Task: estimate the HSE06 result for tetragonal Ba-In-Al-Ga compound BaIn6AlGa [P4mm, no. 99] (remark: doubtful: the cell and its end members may not have kept one structure).
Answer: energy of mixing ΔE$_{mix}$ (reference states: BaIn$_6$Ga$_2$ and BaIn$_6$Al$_2$, both in space group P4/mmm) 0.525 meV per atom